{"formula": "Ge2Si", "sg": "P2/m", "case": "(100) surface, 10.3 Å film, hydrogen-capped", "xc": "DFT-HSE06", "nucleus-to-nucleus film thickness excluding hydrogen atoms [Å]": 9.084, "shortest distance between non-H atoms [Å]": 2.346}